Simulation summary

Compound  System  Theory  Remark  Result
bare WC(0001), W termination  tricarbonyl(trimethylenemethane)ruthenium adsorbed on a full inhibitor layer of aniline (bound by aniline → C6H6N* + ½ H2; 3.4 per nm²), less one molecule per cell,, supercell area of 0.88 nm²  r2SCAN+rVV10  the layer has a lower form  minimum interatomic distance between C of the adsorbed molecule and W of the substrate surface 2.25 Å; height of the precursor Ru atom above the topmost heavy atom of the undisturbed layer 0.7 Å; sum of the Bader net atomic charges over the adsorbed molecule -1.71 e
bare W(110) slab  (cyclopentadienyl)trimethoxohafnium adsorbed on a full inhibitor layer of aniline (bound by aniline → C6H6N* + ½ H2; 2.7 per nm²), less one molecule per cell,, supercell area of 1.48 nm²  r2SCAN+rVV10  -  minimum interatomic distance between C of the adsorbed molecule and W of the substrate surface 2.39 Å; minimum interatomic distance between H of the adsorbed molecule and W of the substrate surface 1.96 Å; height of the precursor Hf atom above the topmost heavy atom of the undisturbed layer 2.0 Å; sum of the Bader net atomic charges over the adsorbed molecule -0.70 e
bare tetragonal W2N(001), of the β-Mo2N type  Mo(CO)6 adsorbed, 1.46 nm² cell  r2SCAN+rVV10  a lower, reacted state exists; its electronic state is in doubt; the slab has a lower form  minimum interatomic distance between C of the adsorbed molecule and W of the substrate surface 1.99 Å; minimum interatomic distance between O of the adsorbed molecule and W of the substrate surface 2.08 Å; maximum fractional increase in the molecule's Mo-C bond length upon adsorption 15 %; sum of the Bader net atomic charges over the adsorbed molecule -2.58 e